Simulation summary

Crystal  Space group  Case  Functional  E_vac − E_F [eV]  experimental value
tungsten diarsenide (WAs2)  C2/m  (100) facet, film thickness 12.0 Å  PBE  4.62  -
θ-TaN  P-6m2  (11-20) surface, 4.4 Å film  PBEsol  4.21  TaN (phase not stated): work function 4.3 eV (film, approximate, gate metal)
CrB-type HfNi (010)  -  film thickness 14.6 Å  PBEsol  3.94  -
Fe2Ni3  -  (100) film, about 7 Å thick ({211} on the underlying cubic axes), with Co for the outermost Ni  r2SCAN  4.30  -